Simulation summary

## Ba3Ti2SnO9 (space group Pmm2)
vdW-DF2 results
formation energy: -3.2 eV atom⁻¹

## K2TlIn (space group F-43m, #216)
PET-OMat-S (machine-learned potential) results
formation energy: -0.1 eV atom⁻¹